DFT results

## S3O4F6 (Cm)
r2SCAN+D4 results
net magnetization: 0.00 μ_B/atom

## triclinic Co3Fe2F15 (#2)
r2SCAN+U results
computed band gap: 2.25 eV

## full-Heusler Fe2CrSi
r2SCAN meta-GGA results
mean atomic volume: 10.8 Å³ per atom

## monoclinic MnCrO3(OH) (#4)
r2SCAN+rVV10 results
rigidity modulus: 130 GPa
elastic modulus: 323 GPa